Computed values

r2SCAN predicts that an O atom (bonded to 2 In and 1 Zn; 3.63 Å from the defect) at an O vacancy (charge +2; the missing O was bonded to 2 Ga and 3 Zn; nearest metals Zn at 2.1 Å, Ga at 2.2 Å, Zn at 2.4 Å, Zn at 2.4 Å and Ga at 2.8 Å) in low-density amorphous InGaZnO₄ (5.53 g/cm³) (remark: not checked against measurements; a learned potential made the glass; includes a lasting rearrangement of the glass; without the cell's charged background, about 0.2 eV higher per unit of positive charge; with the core hole its sign may differ) has an initial-state O 1s binding-energy shift (relative to its element's mean in the defect-free film) of -0.32 eV and an initial-state O 1s binding-energy shift (relative to the same atom without the defect) of 0.14 eV. r2SCAN predicts that an O atom (bonded to 3 In and 1 Ga; 3.40 Å from the defect) at an O vacancy holding one H (charge -1; as H on metal; the missing O was bonded to 1 In, 1 Ga and 2 Zn; nearest metals In at 1.4 Å, In at 2.1 Å, In at 2.1 Å, Zn at 3.0 Å and Ga at 3.4 Å) in amorphous In-Ga-Zn oxide (In:Ga:Zn = 4:2:3) (remark: not checked against measurements; a learned potential made the glass; metals trap two of the electrons, and in HSE06 such forms are almost never as stable as charge +1; without the cell's charged background, about 0.2 eV higher per unit of positive charge; with the core hole its sign may differ) has an initial-state O 1s binding-energy shift (relative to its element's mean in the defect-free film) of 0.27 eV and an initial-state O 1s binding-energy shift (relative to the same atom without the defect) of -0.13 eV. r2SCAN gives an O atom (bonded to 2 In and 1 Ga; 2.10 Å from the defect) at interstitial H (charge +1; as a hydroxyl; nearest metals In at 2.7 Å, In at 2.8 Å, In at 2.9 Å, In at 2.9 Å and In at 3.0 Å) in amorphous phase of In-Ga-Zn-O with 2:3:1 cation stoichiometry (remark: not checked against measurements; a learned potential made the glass; without the cell's charged background, about 0.2 eV higher per unit of positive charge; with the core hole its sign may differ) an initial-state O 1s binding-energy shift (relative to its element's mean in the defect-free film) of 0.30 eV and an initial-state O 1s binding-energy shift (relative to the same atom without the defect) of 0.21 eV. r2SCAN gives an O atom (bonded to 4 In; 2.88 Å from the defect) at an O vacancy (charge 0; the missing O was bonded to 2 In and 2 Zn; nearest metals Zn at 1.7 Å, In at 2.0 Å, In at 2.1 Å, Zn at 2.4 Å and In at 3.2 Å) in amorphous phase of In-Ga-Zn-O with 1:1:2 cation stoichiometry (remark: not checked against measurements; a learned potential made the glass; with the core hole its sign may differ) an initial-state O 1s binding-energy shift (relative to its element's mean in the defect-free film) of -0.34 eV and an initial-state O 1s binding-energy shift (relative to the same atom without the defect) of -0.01 eV. r2SCAN gives an O atom (neighbours In at 2.15 Å (which has 5 O), In at 2.25 Å (6 O), In at 2.30 Å (5 O), In at 2.44 Å (6 O); 2.31 Å from the defect) at interstitial H (charge -1; as H on metal; nearest metals In at 1.7 Å, In at 1.9 Å, In at 2.7 Å, In at 2.8 Å and In at 3.4 Å) in amorphous indium zinc oxide with an atomic In:Zn ratio of 1:1 (remark: not checked against measurements; a learned potential made the glass; usually not the lowest form at this charge; without the cell's charged background, about 0.2 eV higher per unit of positive charge; with the core hole its sign may differ) an initial-state O 1s binding-energy shift (relative to its element's mean in the defect-free film) of -0.04 eV and an initial-state O 1s binding-energy shift (relative to the same atom without the defect) of -0.45 eV. r2SCAN gives an O atom (bonded to 2 In, 1 Ga and 1 Zn; 2.53 Å from the defect) at an O vacancy holding one H (charge +1; as H on metal; the missing O was bonded to 2 In, 1 Ga and 1 Zn; nearest metals In at 2.0 Å, In at 2.2 Å, Ga at 2.3 Å, Zn at 2.9 Å and Ga at 3.3 Å) in amorphous phase of In-Ga-Zn-O with 3:1:2 cation stoichiometry (remark: not checked against measurements; a learned potential made the glass; without the cell's charged background, about 0.2 eV higher per unit of positive charge; with the core hole its sign may differ) an initial-state O 1s binding-energy shift (relative to its element's mean in the defect-free film) of 0.48 eV and an initial-state O 1s binding-energy shift (relative to the same atom without the defect) of 0.15 eV. r2SCAN predicts that an O atom (bonded to 2 In, 1 Ga and 1 Zn; 4.00 Å from the defect) at interstitial H (charge -1; as a hydroxyl; nearest metals In at 2.4 Å, In at 2.5 Å, In at 2.9 Å, Ga at 2.9 Å and Ga at 3.3 Å) in amorphous phase of In-Ga-Zn-O with 3:1:1 cation stoichiometry (remark: not checked against measurements; a learned potential made the glass; metals trap two of the electrons, and in HSE06 such forms are almost never as stable as charge +1; without the cell's charged background, about 0.2 eV higher per unit of positive charge; with the core hole its sign may differ) has an initial-state O 1s binding-energy shift (relative to its element's mean in the defect-free film) of 0.22 eV and an initial-state O 1s binding-energy shift (relative to the same atom without the defect) of 0.04 eV. r2SCAN predicts that an O atom (bonded to 2 In and 2 Zn; 3.20 Å from the defect) at an O vacancy (charge 0; the missing O was bonded to 2 In and 2 Zn; nearest metals Zn at 1.5 Å, In at 1.9 Å, In at 2.4 Å, Zn at 2.6 Å and Zn at 3.0 Å) in amorphous indium zinc oxide with an atomic In:Zn ratio of 1:3 (remark: not checked against measurements; a learned potential made the glass; it may ionize in a larger cell; includes a lasting rearrangement of the glass; with the core hole its sign may differ) has an initial-state O 1s binding-energy shift (relative to its element's mean in the defect-free film) of 0.53 eV and an initial-state O 1s binding-energy shift (relative to the same atom without the defect) of 0.14 eV. r2SCAN predicts that an O atom (bonded to 1 In and 3 Zn; 3.37 Å from the defect) at an O vacancy (charge 0; the missing O was bonded to 1 Ga and 3 Zn; nearest metals Ga at 1.6 Å, Zn at 1.6 Å, Zn at 1.9 Å, Zn at 2.5 Å and Zn at 3.3 Å) in amorphous In-Ga-Zn oxide (In:Ga:Zn = 1:3:6) (remark: not checked against measurements; a learned potential made the glass; with the core hole its sign may differ) has an initial-state O 1s binding-energy shift (relative to its element's mean in the defect-free film) of -0.35 eV and an initial-state O 1s binding-energy shift (relative to the same atom without the defect) of -0.04 eV. r2SCAN gives an O atom (bonded to 1 In, 1 Ga and 1 Zn; 3.88 Å from the defect) at interstitial H (charge +1; as a hydroxyl; nearest metals Ga at 2.5 Å, Zn at 2.5 Å, Zn at 2.5 Å, Zn at 2.6 Å and Zn at 2.9 Å) in amorphous phase of In-Ga-Zn-O with 1:1:4 cation stoichiometry (remark: not checked against measurements; a learned potential made the glass; without the cell's charged background, about 0.2 eV higher per unit of positive charge; with the core hole its sign may differ) an initial-state O 1s binding-energy shift (relative to its element's mean in the defect-free film) of -0.23 eV and an initial-state O 1s binding-energy shift (relative to the same atom without the defect) of 0.13 eV. r2SCAN predicts that an O atom (bonded to 3 Ga; 3.59 Å from the defect) at an O vacancy (charge 0; the missing O was bonded to 3 Ga; nearest metals Ga at 1.6 Å, Ga at 1.6 Å, Ga at 2.4 Å, Ga at 3.2 Å and Zn at 3.4 Å) in amorphous phase of In-Ga-Zn-O with 1:2:1 cation stoichiometry (remark: not checked against measurements; a learned potential made the glass; with the core hole its sign may differ) has an initial-state O 1s binding-energy shift (relative to its element's mean in the defect-free film) of 0.42 eV and an initial-state O 1s binding-energy shift (relative to the same atom without the defect) of -0.05 eV. r2SCAN predicts that an O atom (bonded to 2 In and 1 Ga; 3.52 Å from the defect) at an O vacancy (charge 0; the missing O was bonded to 2 In and 1 Ga; nearest metals Ga at 1.6 Å, In at 1.9 Å, In at 2.4 Å, Ga at 3.0 Å and Ga at 3.4 Å) in amorphous In-Ga oxide (In:Ga = 1:2) (remark: not checked against measurements; a learned potential made the glass; with the core hole its sign may differ) has an initial-state O 1s binding-energy shift (relative to its element's mean in the defect-free film) of -0.49 eV and an initial-state O 1s binding-energy shift (relative to the same atom without the defect) of -0.32 eV. r2SCAN gives an O atom (bonded to 3 Zn; 3.35 Å from the defect) at interstitial H (charge -1; as a hydroxyl; nearest metals Zn at 2.3 Å, Zn at 2.4 Å, Zn at 2.8 Å, Zn at 2.8 Å and In at 2.8 Å) in amorphous phase of In-Ga-Zn-O with 5:1:6 cation stoichiometry (remark: not checked against measurements; a learned potential made the glass; it may ionize in a larger cell; metals trap two of the electrons, and in HSE06 such forms are almost never as stable as charge +1; includes a lasting rearrangement of the glass; without the cell's charged background, about 0.2 eV higher per unit of positive charge; with the core hole its sign may differ) an initial-state O 1s binding-energy shift (relative to its element's mean in the defect-free film) of -0.61 eV and an initial-state O 1s binding-energy shift (relative to the same atom without the defect) of 0.15 eV. r2SCAN predicts that an O atom (bonded to 1 In, 1 Ga and 2 Zn; 3.06 Å from the defect) at an O vacancy (charge +2; the missing O was bonded to 1 In, 2 Ga and 1 Zn; nearest metals Ga at 2.1 Å, Ga at 2.2 Å, In at 2.7 Å, Ga at 3.0 Å and Zn at 3.1 Å) in amorphous In-Ga-Zn oxide (In:Ga:Zn = 2:1:1) (remark: not checked against measurements; a learned potential made the glass; includes a lasting rearrangement of the glass; without the cell's charged background, about 0.2 eV higher per unit of positive charge; with the core hole its sign may differ) has an initial-state O 1s binding-energy shift (relative to its element's mean in the defect-free film) of 0.08 eV and an initial-state O 1s binding-energy shift (relative to the same atom without the defect) of 0.17 eV. r2SCAN gives an O atom (bonded to 2 Ga and 2 Zn; 3.25 Å from the defect) at interstitial H (charge +1; as a hydroxyl; nearest metals Ga at 2.4 Å, Zn at 2.6 Å, In at 2.7 Å, Ga at 2.8 Å and In at 2.9 Å) in amorphous phase of In-Ga-Zn-O with 2:2:1 cation stoichiometry (remark: not checked against measurements; a learned potential made the glass; without the cell's charged background, about 0.2 eV higher per unit of positive charge; with the core hole its sign may differ) an initial-state O 1s binding-energy shift (relative to its element's mean in the defect-free film) of 1.14 eV and an initial-state O 1s binding-energy shift (relative to the same atom without the defect) of -0.02 eV. r2SCAN gives an O atom (bonded to 4 In; 3.54 Å from the defect) at interstitial H (charge +1; as a hydroxyl; nearest metals In at 2.4 Å, In at 2.4 Å, In at 2.8 Å, In at 2.9 Å and In at 3.3 Å) in amorphous In2O3 (remark: not checked against measurements; a learned potential made the glass; without the cell's charged background, about 0.2 eV higher per unit of positive charge; with the core hole its sign may differ) an initial-state O 1s binding-energy shift (relative to its element's mean in the defect-free film) of -0.18 eV and an initial-state O 1s binding-energy shift (relative to the same atom without the defect) of -0.01 eV. r2SCAN gives an O atom (bonded to 3 Ga; 2.66 Å from the defect) (the lower in shift of 2 such) at an O vacancy holding one H (charge +1; as H on metal; the missing O was bonded to 3 Ga; nearest metals Ga at 1.7 Å, Ga at 1.9 Å, Ga at 2.5 Å, Ga at 3.1 Å and Ga at 3.5 Å) in amorphous Ga2O3 (remark: not checked against measurements; a learned potential made the glass; without the cell's charged background, about 0.2 eV higher per unit of positive charge; with the core hole its sign may differ) an initial-state O 1s binding-energy shift (relative to its element's mean in the defect-free film) of -0.44 eV and an initial-state O 1s binding-energy shift (relative to the same atom without the defect) of 0.21 eV. r2SCAN predicts that an O atom (bonded to 3 Ga; 3.59 Å from the defect) at an O vacancy (charge 0; the missing O was bonded to 2 Ga and 1 Zn; nearest metals Ga at 1.6 Å, Ga at 1.8 Å, Zn at 2.5 Å, Ga at 3.0 Å and Ga at 3.3 Å) in amorphous Ga-Zn oxide (Ga:Zn = 5:1) (remark: not checked against measurements; a learned potential made the glass; with the core hole its sign may differ) has an initial-state O 1s binding-energy shift (relative to its element's mean in the defect-free film) of 0.64 eV and an initial-state O 1s binding-energy shift (relative to the same atom without the defect) of -0.05 eV. r2SCAN gives an O atom (bonded to 2 In and 1 Ga; 2.96 Å from the defect) at interstitial H (charge +1; as a hydroxyl; nearest metals Zn at 2.2 Å, In at 2.5 Å, In at 2.6 Å, In at 2.7 Å and In at 2.9 Å) in amorphous phase of In-Ga-Zn-O with 10:1:1 cation stoichiometry (remark: not checked against measurements; a learned potential made the glass; without the cell's charged background, about 0.2 eV higher per unit of positive charge; with the core hole its sign may differ) an initial-state O 1s binding-energy shift (relative to its element's mean in the defect-free film) of -0.41 eV and an initial-state O 1s binding-energy shift (relative to the same atom without the defect) of 0.01 eV. r2SCAN predicts that an O atom (bonded to 2 Ga and 1 Zn; 2.97 Å from the defect) at an O vacancy holding one H (charge +1; as H on metal; the missing O was bonded to 3 Ga; nearest metals Ga at 1.8 Å, Ga at 2.0 Å, Ga at 2.3 Å, Zn at 3.2 Å and Ga at 3.3 Å) in amorphous gallium zinc oxide with an atomic Ga:Zn ratio of 2:1 (remark: not checked against measurements; a learned potential made the glass; without the cell's charged background, about 0.2 eV higher per unit of positive charge; with the core hole its sign may differ) has an initial-state O 1s binding-energy shift (relative to its element's mean in the defect-free film) of 0.16 eV and an initial-state O 1s binding-energy shift (relative to the same atom without the defect) of 0.16 eV. r2SCAN gives an O atom (bonded to 3 In and 1 Zn; 3.00 Å from the defect) at interstitial H (charge -1; as a hydroxyl; nearest metals Ga at 2.3 Å, In at 2.4 Å, In at 2.6 Å, Zn at 2.7 Å and In at 2.7 Å) in amorphous phase of In-Ga-Zn-O with 4:1:1 cation stoichiometry (remark: not checked against measurements; a learned potential made the glass; metals trap two of the electrons, and in HSE06 such forms are almost never as stable as charge +1; without the cell's charged background, about 0.2 eV higher per unit of positive charge; with the core hole its sign may differ) an initial-state O 1s binding-energy shift (relative to its element's mean in the defect-free film) of 0.03 eV and an initial-state O 1s binding-energy shift (relative to the same atom without the defect) of 0.08 eV. r2SCAN gives an O atom (bonded to 4 In; 2.96 Å from the defect) at an O vacancy holding two H (charge 0; as two H on metals; the missing O was bonded to 4 In and 1 Zn; nearest metals Zn at 1.7 Å, In at 2.4 Å, In at 2.6 Å, In at 2.7 Å and In at 2.7 Å) in amorphous In-Zn oxide (In:Zn = 5:1) (remark: not checked against measurements; a learned potential made the glass; with the core hole its sign may differ) an initial-state O 1s binding-energy shift (relative to its element's mean in the defect-free film) of 0.36 eV and an initial-state O 1s binding-energy shift (relative to the same atom without the defect) of 0.03 eV. r2SCAN predicts that an O atom (bonded to 2 In and 2 Zn; 3.58 Å from the defect) at an O vacancy holding one H (charge -1; as H on metal; the missing O was bonded to 1 In and 2 Zn; nearest metals Zn at 1.8 Å, Zn at 2.0 Å, In at 2.2 Å, In at 3.2 Å and Zn at 3.3 Å) in amorphous indium zinc oxide with an atomic In:Zn ratio of 1:2 (remark: not checked against measurements; a learned potential made the glass; it may ionize in a larger cell; metals trap two of the electrons, and in HSE06 such forms are almost never as stable as charge +1; without the cell's charged background, about 0.2 eV higher per unit of positive charge; with the core hole its sign may differ) has an initial-state O 1s binding-energy shift (relative to its element's mean in the defect-free film) of -0.14 eV and an initial-state O 1s binding-energy shift (relative to the same atom without the defect) of -0.45 eV. r2SCAN predicts that an O vacancy (charge +2) in amorphous indium gallium oxide with an atomic In:Ga ratio of 1:5 (remark: not checked against measurements; a learned potential made the glass; without the cell's charged background, about 0.2 eV higher per unit of positive charge; with the core hole its sign may differ; some sites aren't minima in HSE06; some sites include a lasting rearrangement of the glass) has an initial-state O 1s binding-energy shift (averaged over the O within 4 Å of the defect, relative to the same atoms without it, mean over 8 sites) of 0.24 eV, an initial-state O 1s binding-energy shift (averaged over the O within 4 Å of the defect, relative to the same atoms without it, lowest of 8 sites) of 0.08 eV and an initial-state O 1s binding-energy shift (averaged over the O within 4 Å of the defect, relative to the same atoms without it, highest of 8 sites) of 0.37 eV.